Simulation summary

Formula; Symmetry; Functional; Result
Ti8CuAg3; P4/mmm; DFT (r2SCAN); "volume-normalised absorption cross-section of a small spherical particle in water over 400–700 nm 14 μm²/μm³; volume-normalised absorption cross-section of a small spherical particle in water over 700–1350 nm 3.9 μm²/μm³"
FeGeO4Zn; P4_122; r2SCAN+U; "largest on-site spin moment (sphere-integrated) 3.45 μ_B; energy of the most stable non-altermagnetic spin configuration with respect to the most stable altermagnetic one -2.4 meV per magnetic atom"
lithium lead copper fluoride Li2PbCuF8; Cmmm; r2SCAN shifted to the HSE06 gap; "static refractive index n(0) 1.54; high-frequency dielectric constant 2.38; 589 nm refractive index 1.56; Δn (long-wavelength limit) 0.084; optical anisotropy Δn (589 nm) 0.091; V-number 43"
barium neptunium niobium oxide BaNpNbO6; P-31c; r2SCAN shifted to the HSE06 gap; "static refractive index n(0) 1.99; high-frequency dielectric constant 3.94; 589 nm refractive index 2.05; Δn (long-wavelength limit) 0.210; optical anisotropy Δn (589 nm) 0.258; V-number 16"